With r2SCAN meta-GGA, we obtain for Sc4PdPt3Sb4 (space group P-43m, no. 215) a cell volume per atom of 21 Å³ per atom.

Calculations on a neutral vacancy on the P sublattice (V_P) in InB2P2As (space group I-4m2, no. 119) (30-atom cell, chemical potentials of the pure elements) with SevenNet-0 (machine-learned potential) yield a formation energy of 1.5 eV.

Calculations on CoAu(110) (space group P4/mmm, no. 123) (3.9 Å thick layer) with EAM (force field) yield a surface energy of 1.4 J/m2.

With SevenNet-l3i5 (machine-learned potential), we obtain for scheelite hafnium germanate(001) (7.9 Å thick layer) a surface energy of 0.9 J/m2.

With DFT (PBE), we obtain for ordered Sn0.6Ge0.4(100) (space group P4/mbm, no. 127) (4.0 Å thick layer) a WF of 4.5 eV.

With AM05, we obtain for ilmenite cadmium metastannate (space group R-3, no. 148) (remark: doubtful: it includes the strain energy of another functional's geometry) a ΔH_f of -1.4 eV atom⁻¹.

With DFT (PBEsol), we obtain for RuIrZnSn(110) (space group P4mm, no. 99) (4.4 Å thick layer) a WF of 4.6 eV.

With DFT (PBEsol), we obtain for a neutral vacancy on the Ge sublattice (V_Ge) (site 3 of 7) in ordered Ge0.875Si0.125 (space group P3m1, no. 156) (calculated in a cell of 32 atoms) an average outward displacement of the defect's nearest neighbors of -0.335 Å and a greatest distance moved by any host atom of 0.431 Å.

With DFT (PBE), we obtain for Co2CdSi(110) (space group P4/mmm, no. 123) (7.9 Å thick layer) a mean NN distance of 2.421 Å, a film thickness (nucleus to nucleus) of 6.450 Å and a shortest nearest-neighbor distance of 2.280 Å.

With DFT (PBEsol), we obtain for ordered TiGe0.5Si1.5 (space group C2, no. 5) a cell volume per atom of 14 Å³ per atom.

Calculations on Ga2LaYO6 (space group R32, no. 155) with DFT (PBE) (remark: doubtful: the cell and its end members may not have kept one structure) yield a mixing energy relative to GaLaO3 and GaYO3 in the R-3c structure of 9.272 meV/atom.

Calculations on Pb4SnS3Te2(010) (space group I4mm, no. 107) (12.5 Å thick layer) with PET-OMAD-S (machine-learned potential) yield a surface energy of 0.2 J/m2.

With HSE06@PBE, we obtain for Ga2AlP3(100) (space group I-4m2, no. 119) (5.8 Å thick layer) a theoretical minimum direct band gap of 1.378 eV.

With DFT (PBE), we obtain for an atomically thin sheet of Ge2PBr (space group Pmn2_1, no. 31) (1 layer thick) an electron affinity (EA) of 4.1 eV.

Calculations on Cu substituting for Ni (Cu_Ni) in rock-salt nickelous oxide (doped with 25% copper) with DFT (PBE) (remark: not the ground state; doubtful) yield a density of states within about 0.4 eV of the Fermi energy of 0.638 states/eV per atom, a total spin moment m_s of the cell of 5.461 μB and a maximum local spin moment of 1.471 μB.

Calculations on Cs4H4SeS3O16 (space group P1, no. 1) with DFT (PBE) yield a cell volume per atom of 18 Å³ per atom.

With GLLB-SC, we obtain for the (10-10) surface of In5GaP6 (space group P31m) (18.7 Å film) a theoretical band-gap energy of 1.9 eV.

Calculations on a neutral vacancy on the Ge sublattice (V_Ge) in quartz-type germanium(IV) oxide (calculated in a cell of 27 atoms) with DFT (PBEsol) yield a total spin moment m_s of the cell of 4 μB.

With DFT (PBEsol), we obtain for MnSiSb2(11-20) (space group P3m1, no. 156) (4.0 Å thick layer) a magnetic moment of 1.2 μ_B/atom.

With r2SCAN meta-GGA, we obtain for the (101) surface of MnSn2 (space group I4/mcm) (10.3 Å film) a magnetic moment of 1.0 μ_B/atom.

Calculations on TiSn2Si3O12 (space group P2, no. 3) with r2SCAN+rVV10 yield a ΔH_f of -2.5 eV atom⁻¹.

With DFT (PBEsol), we obtain for an atomically thin sheet of HfZrSn2Se8 a highest phonon frequency at q = 0 for the cell used in the calculation of 238.2 cm⁻¹ and a mixing enthalpy ΔH_mix with respect to ZrSnSe4 and HfSnSe4 in the same 2D structure of 0.084 meV/atom.

Calculations on the (010) surface of Ga3PAs2 (space group Imm2) (17.8 Å film) with r2SCAN meta-GGA yield a mean NN distance of 2.387 Å, a film thickness (nucleus to nucleus) of 16.29 Å and a shortest nearest-neighbor distance of 2.330 Å.

Calculations on a (100)-oriented surface of Te (tellurium) (space group Cmmm, no. 65) (4.5 Å thick layer) with optB88-vdW (remark: doubtful) yield a density of states within about 0.2 eV of the Fermi energy of 1.189 states/eV per atom.

With DFT (PBEsol), we obtain for Ge substituting for Si (Ge_Si) (site 2 of 2) in kyanite (Al2SiO5) (space group P-1, no. 2) (1 in every 4 substituted) a substitutional energy of 3.4 eV.

With DFT (PBEsol), we obtain for CdSnP2 (cadmium tin diphosphide) (space group P3m1, no. 156) an a-axis lattice constant of 4.151 Å, a c lattice constant of 6.795 Å, a density of 4.800 g/cm^3, a mean NN distance of 2.503 Å and a shortest nearest-neighbor distance of 2.454 Å. In the lab, CdSnP2 (chalcopyrite, I-42d) shows a density of 4.853 g/cm³ (X-ray).

Calculations on beta-germanium(II) telluride(100) (12.0 Å thick layer) with r2SCAN meta-GGA (remark: doubtful: it includes the strain energy of another functional's geometry) yield a surface energy of 0.1 J/m2.

Calculations on PtPdNi2SiGe3 (space group Pm, no. 6) with DFT (PBEsol) yield a density of states within about 0.4 eV of the Fermi energy of 0.340 states/eV per atom and a mixing energy relative to PtPdNi2Ge4 and PtPdNi2Si4 in the Pm structure of 7.486 meV/atom.

Calculations on diamond cubic elemental silicon(001) (space group Fd-3m, no. 227) (H-terminated 5.4 Å slab) with WC yield an ionization energy of 5.4 eV.

With PBE+D3, we obtain for a neutral vacancy on the Te sublattice (V_Te) (site 2 of 6) in Sb2STe2 (space group P3m1, no. 156) (45-atom cell, chemical potentials of the pure elements) (remark: doubtful: it includes the strain energy of another functional's geometry) a formation energy of 1.4 eV.

Calculations on a neutral vacancy on the Ba sublattice (V_Ba) in Ba3Ac (space group P6_3/mmc, no. 194) (calculated in a cell of 24 atoms) with r2SCAN meta-GGA yield a density of states within about 0.4 eV of the Fermi energy of 1.766 states/eV per atom.

Calculations on LiH4N3C3O4 (space group P-1, no. 2) with PBE+D3(BJ) yield a ΔH_f of -0.9 eV atom⁻¹.